First-principles data

| compound | system | functional | remark | E_sol vs. bulk Sn [eV] |
|---|---|---|---|---|
| added Sn atom in a-W2C | relaxed from the largest voids, mean over sites | RPBE on r2SCAN geometries | not checked against measurements; a learned potential made the glass | 2.39 |